First-principles data

r2SCAN run on cubic Nb (Im-3m, cubic), substitutional Sc atom (ScNb) (remark: the same calculation in PBEsol missed its lab check) finished: principal value of the isotropic elastic dipole tensor, P (positive = expansive) = 4.4 eV
LDA + Kubo-Greenwood on PBEsol geometries run on Al3Sc (Pm-3m), randomly placed Ti atoms on Sc sites, 5.8 per 100 lattice sites, or 23% of the Sc sites, atoms at rest, averaged over directions (remark: the extrapolation to zero broadening is over 20% unsure) finished: residual resistivity ρ0 = 9.4 micro-ohm cm, ρ_res/c (c = defect concentration) = 1.6 μΩ cm per % of sites
HISS run on missing O atom with S added, near the boundary of amorphous SiO2 on amorphous InGaZnO4, d_int = 1.6 Å (in a-SiO2, from interface #1) (remark: one site in one model; a nearby site is lower; a lower state of another sort isn't counted; not checked against measurements) finished: binding energy Eb referenced to an isolated S atom, positive for a bound state, with the defect charge unchanged at +1 = 4.41 eV
PBEsol ΔSCF on HSE06 geometries run on amorphous HfO2 film on amorphous In3GaZn2O8, O atom (bonded to 1 Al at 1.88 Å, 1 Zn at 1.94 Å and 1 In at 2.11 Å; bonded to the added Al; 1.3 Å into the amorphous In3GaZn2O8 from the interface) at Al on In's site with added H (charge +1; 0.6 Å into the amorphous In3GaZn2O8 from the interface) in a stack (remark: atoms' shifts narrowly missed their lab check; one small model of the interface) finished: change in the same atom's O 1s binding energy on introducing the defect = -0.19 eV, initial-state contribution to the O 1s core-level shift relative to the same atom without the defect = -0.48 eV, contribution of final-state screening to the oxygen 1s XPS shift compared with the same atom without the defect = 0.29 eV
r2SCAN run on N at the Σ = 9 (114)[1-10] symmetric tilt grain boundary in fcc Rh, interstitial solute, areal density 3.26 nm⁻² finished: shortest N–Rh interatomic distance = 1.91 Å, Bader charge of the N solute = -0.78 e, dilation normal to the GB plane relative to the clean GB = 0.27 Å
r2SCAN run on tetragonal IrO2 (P4_2/mnm, tetragonal), bound N–vacancy pair, with the vacancy on the Ir site,, N coordinated to 1 O, host O in off-lattice positions finished: N vibrational energy ħω (lowest of three modes, frozen host lattice) = 65 meV, second-lowest of the three local vibrational mode energies of N (host atoms fixed) = 89 meV, energy of the highest of the three local vibrational modes of N in a frozen host lattice = 156 meV
detailed balance with unit sticking on rev-vdW-DF2 run on Al(CH3CH(CH2)CH3)2(Me-amd) adsorbed on Al-terminated NiAl(100), Me-amd: N,N'-dimethylacetamidinate (remark: this method missed its lab check on binding energies; some starts fell apart, so it may be short-lived) finished: log10(k_des/s⁻¹) at 200 °C = -10.3, log10(k_des/s⁻¹) at 300 °C = -4.6, log10(k_des/s⁻¹) at 400 °C = -0.7
RPBE ΔSCF on r²SCAN+rVV10 geometries run on bare θ-TaN(0001), ending in Ta, surface Ta atom (bonded to 3 N, and to O of the adsorbate; level with the adsorbate-free surface's top heavy atom) beside reacted MeOH (split into CH3O (on Ta) and H (on Ta)), surface coverage 1.12 nm⁻² (remark: its lab check passed, but had no case like this; the surface is metastable, as it has a lower form; other products may be lower) finished: Ta 4f7/2 binding energy shift relative to the substrate peak = -0.52 eV
PBEsol on HSE06 geometries run on (001)Si/HfO2 structure, Si dangling bond (backed by two Si and one O) with P in place of the Si (charge -2; 0.4 Å into the Si from the interface; nearest its centre are P at 0.0 Å, Si at 2.2 Å and Si at 2.2 Å) in a stack (remark: atoms' shifts narrowly missed their lab check; one small model of the interface; includes a wider rearrangement of the stack) finished: defect-induced initial-state Si 2p binding-energy shift for one atom 2.2 Å from the defect center (lower-valued of 2 site types at that distance) = -0.20 eV, initial-state Si 2p BE shift due to the defect for the atom with the higher of 2 distinct values 2.2 Å from its center = -0.14 eV, defect-induced O 1s core-level binding-energy shift without final-state effects, for an individual atom 3.4 Å from the defect centre = -1.65 eV, defect-induced initial-state O 1s binding-energy shift for one atom 3.6 Å from the defect center (lower-valued of 2 site types at that distance) = -0.45 eV, initial-state O 1s BE shift due to the defect for the atom with the higher of 2 distinct values 3.6 Å from its center = -0.26 eV, initial-state contribution to the defect-induced Si 2p binding-energy shift ΔEB, averaged over 2 atoms 3.7 Å from the defect center (algebraically lower of 2 distinct shifts at that distance) = -0.51 eV
r2SCAN run on amorphous In-Zn-O with In:Zn = 2:1, In atom (bonded to 4 O and 1 H; to 5 O without the defect; 2.03 Å from the defect) at an O vacancy holding one H (charge +1; as H on metal; the missing O was bonded to 3 In and 1 Zn; nearest metals In at 2.1 Å, Zn at 2.4 Å, In at 2.6 Å, In at 2.7 Å and In at 3.0 Å) (remark: such values missed their lab check, which had only other elements; a learned potential made the glass; includes a lasting rearrangement of the glass) finished: C_Q (e²qQ/h) of ¹¹⁵In = -164 MHz, quadrupolar asymmetry parameter ηQ = 0.21
HSE06 on r²SCAN geometries run on cubic Si (Fd-3m, cubic), Ir_Si at the perfect screw dislocation, Burgers vector 1/2⟨110⟩, line along ⟨110⟩, core structure: glide set, reconstructed with a double period, one defect per 15.4 Å of line (remark: the same calculation in r2SCAN missed its lab check) finished: binding energy to the dislocation (positive = attractive) for a mid-gap Fermi level, charge state -1 at the core and +1 in the bulk = 0.98 eV, binding energy to the dislocation in charge state 0 (positive = attractive) = 0.71 eV, binding energy to the dislocation in charge state -1 (positive = attractive) = 1.36 eV
r²SCAN+rVV10 run on α-cristobalite SiO2(101) with 4.9 single silanols per nm², reaction Ge-O-H* + LaCp3 → Ge-O-La(C5H5)2* + CpH (next cycle's ligand exchange; following O-H* + GeCl4 → O-GeCl3* + HCl and then O-GeCl3* + H2O → O-GeCl2(OH)* + HCl and then O-GeCl2(OH)* + H2O → O-GeCl(OH)2* + HCl and then O-GeCl(OH)2* + H2O → O-Ge(OH)3* + HCl; the grafted Ge is bonded to one O of the surface), 1.63 nm² cell finished: highest occupied level of the slab relative to the vacuum level after the reaction and removal of any gaseous product = -5.45 eV, vacuum-aligned lowest empty level of the slab after reaction and purge of any gaseous product = -1.55 eV, change in slab dipole per cell along the outward normal from before to after the step, once any volatile product has left = 0.79 e Å
r²SCAN+rVV10 run on antipolar orthorhombic (Pbca) Hf0.5Zr0.5O2, clamped to the polar phase's (101) plane at +1% biaxial strain, in its own lowest orientation, one quasi-random Hf16Zr16O64 cell finished: V per cation = 33.70 Å³, average in-plane stress (positive = tensile, negative = compressive) = 4.5 GPa
r2SCAN run on oxygen vacancy close to the interface between amorphous SiO2 and (-201) β-Ga2O3, 3.7 Å into the β-Ga2O3 from interface 1, at a site bonded to 3 Ga, Fermi level at the VBM of β-Ga2O3, against O2 molecules (remark: one site in one model; a nearby site is lower; a lower state of another sort isn't counted; not converged with the cell's size; not checked against measurements) finished: formation energy for a defect charge of +2 = 0.94 eV
LAK on r²SCAN geometries run on amorphous Ga-Zn-O with Ga:Zn = 2:1, Zn atom (bonded to 4 O at 1.89 to 2.25 Å), quenched sample no. 7, free of defects (remark: such values missed their lab check; a learned potential made the glass) finished: ⁶⁷Zn quadrupolar coupling constant C_Q = 42.3 MHz
r²SCAN+rVV10 run on Ge(111) surface with H termination, reaction H* + H* → H2(g) (recombinative desorption) at two neighbouring top atoms (Ge-H and Sn-H), in-plane supercell area 1.25 nm² (remark: this method missed its lab check on barriers) finished: activation barrier = 1.43 eV, backward barrier from the adsorbed products = 0.28 eV
HSE06 ΔSCF on r²SCAN+rVV10 geometries run on clean (0001) face of Al2O3 in the alpha phase, Cl atom (bonded to Al of the surface) of reacted SiMe2Cl2 (split into C2H6ClSi (on O) and Cl (on Al)), surface coverage 0.73 nm⁻² (remark: not checked against measurements; other products may be lower) finished: core-level Cl 2p3/2 binding-energy shift (relative to Cl bonded to Si in gaseous SiMe2Cl2) = -2.81 eV
PBEsol run on clean Ir(111) surface, band of the Ir-C stretch of CH2 bonded to C and Ir (mixed with the skeletal bend at CH bonded to two C, Ir and Pt; skeletal bend at C bonded to three C and Pt; one mode per cell) at the reacting site after the step Pt(MeCp)Me3 → C9H15Pt* + H* (Pt(MeCp)Me3 dissociates at a C-H bond of the ring's methyl), 1.0 nm² per periodic cell (remark: not checked against measurements; the product may have lower forms) finished: infrared intensity per cell for polarization perpendicular to the surface = 9.8 km/mol
transition-state theory with Eckart tunneling on PBE0-D3(BJ)//ωB97X-D3(BJ) run on gas-phase protolysis SiH(N(CH3)2)(OCH3)2 + CH3OH → Si(N(CH3)2)(OCH3)3 + H2 (remark: the same calculation in ωB97M-V missed its lab check on rates) finished: log10 k at 100 °C (high-pressure limit, k in cm³ molecule⁻¹ s⁻¹) = -29.2, log10 k at 200 °C (high-pressure limit, k in cm³ molecule⁻¹ s⁻¹) = -26.4, log10 k at 300 °C (high-pressure limit, k in cm³ molecule⁻¹ s⁻¹) = -24.4, log10 k at 400 °C (high-pressure limit, k in cm³ molecule⁻¹ s⁻¹) = -23.0
r2SCAN run on a-In–Ga–Zn–O with cation ratio In:Ga:Zn = 3:1:1, O atom (of a hydroxyl; neighbours Zn at 2.01 Å (which has 4 O), Zn at 2.13 Å (4 O), In at 2.28 Å (5 O); H at 1.031 Å; 1.03 Å from the defect) at interstitial H (charge -1; as a hydroxyl; nearest metals Zn at 2.3 Å, In at 2.5 Å, Zn at 2.5 Å, In at 2.7 Å and In at 3.0 Å) (remark: such values missed their lab check; a learned potential made the glass; metals trap two of the electrons, and in HSE06 such forms are almost never as stable as charge +1) finished: ¹⁷O C_Q = -2.80 MHz, quadrupolar asymmetry parameter ηQ = 0.72
HSE06 on r²SCAN geometries run on a-In–Ga–Zn–O with cation ratio In:Ga:Zn = 2:3:1, H atom (neighbours Ga at 1.54 Å (which has 3 O); nearest O at 2.64 and 2.77 Å) at an O vacancy with one H 2.3 Å away (charge 0; as H on metal; the missing O was bonded to 2 Ga and 1 Zn; the metals nearest to the vacant site are Ga at 1.6 Å, Zn at 2.6 Å, Ga at 2.9 Å, Zn at 3.4 Å and Ga at 3.4 Å) (remark: a learned potential made the glass; this form is never the stable one in HSE06) finished: integrated s spin density within the atom's PAW sphere = 0.007 electrons
HSE06 run on rutile (TiO2), Cr atom occupying a Ti lattice site (CrTi), q = +1, S = 1/2, approximately C1 symmetry finished: total chromium spin population = 1.15 electrons, total oxygen spin population = -0.19 electrons, total titanium spin population = 0.04 electrons
r²SCAN on r²SCAN+rVV10 geometries run on Si0.5Ge0.5(100)-(2×1):Cl with one Cl per dimer atom, reacted F2 (split into 2 × F (on Si)), surface coverage 0.82 nm⁻² (remark: one random arrangement of the alloy; other products may be lower) finished: vacuum level (VL) shift due to the adsorbate, referenced to the adsorbate-free surface = 0.07 eV
HSE06-D3(BJ)//r²SCAN+rVV10 run on hydroxylated wurtzite ZnO(0001) with 5.6 bridging OH/nm², reaction O-H* + Zn(acac)2 → O-Zn(acac)* + Hacac (first ligand exchange), in-plane supercell area 1.08 nm² (remark: not checked against measurements; a bond of the adsorbed molecule has already changed; the polar slab has an unscreened field) finished: binding energy before reaction (negative if bound) = -2.23 eV
HISS run on interstitial N2 molecule in In2O3 (amorphous) (remark: a learned potential made the glass; not checked against measurements; a lower hop is often missed; one hop doesn't show how mobile it is; the sites that gave a value needn't be typical) finished: standard deviation across sites next to voids of the minimum single-jump diffusion barrier of N2 (q = 0) = 0.59 eV
ωB97X-D3(BJ) run on the gas-phase ligand exchange IrCp(CO)2 + Al(CH3)3 → Ir(CH3)(CO)2 + Al(CH3)2Cp finished: entropy of reaction at 298 K and 1 bar = 19.4 J/(mol K)
PBEsol run on fcc Al symmetric tilt Σ5 (210)/[001] GB with Si solute, area per solute atom of 0.89 nm² (remark: only its sign in r2SCAN was checked against measurements) finished: effect of solute on work of separation, per solute atom, Rice-Wang (positive = cohesion-enhancing, negative = embrittling), ground-state solute site on either fracture surface = -0.13 eV
HSE06 (relaxed in HSE06) run on interstitial H in amorphous Ga-Zn oxide (Ga:Zn = 5:1), 174-atom sample no. 6, Fermi level at the conduction band minimum, against ½H2 (remark: a learned potential made the glass; the activation energy is too high, to judge by measurements) finished: combined formation (lowest) and long-range migration energy, E_f + Eb, in the +1 charge state = 1.03 eV
DD-RSH-CAM run on MgAl2O4 spinel (Fd-3m), Bi on Mg's site finished: emission FWHM at room temperature for electron capture in charge state +2 = 0.80 eV
r2SCAN run on amorphous In-Ga oxide (In:Ga = 2:1), O atom (bonded to 3 In and 1 Ga; 3.24 Å from the defect) at interstitial H (charge +1; as a hydroxyl; nearest metals In at 2.3 Å, In at 2.5 Å, In at 2.8 Å, In at 2.8 Å and In at 2.8 Å) (remark: such values missed their lab check; a learned potential made the glass) finished: ¹⁷O C_Q = -2.39 MHz, quadrupolar asymmetry parameter ηQ = 0.70
r²SCAN+rVV10//rev-vdW-DF2 run on C2H2 adsorbed on the Al/Ir-terminated (110) surface of IrAl precovered with Al at 15.6 nm⁻², slab cell with a surface area of 1.02 nm² (remark: the same calculation in rev-vdW-DF2 missed its lab check on clean surfaces) finished: ΔE_ads (negative for stable adsorption) = -2.49 eV, adsorption energy relative to that on the clean surface (positive = destabilized) = 0.61 eV
PBEsol run on Al_6/TiC(100) (clean surface), best structure from the search, no reaction with the substrate (remark: the same calculation in r2SCAN+rVV10 missed its lab check; a much lower form may have been missed; a larger cell may hold a lower, longer shape) finished: adatom detachment energy (one atom, final state an isolated adatom) = 1.65 eV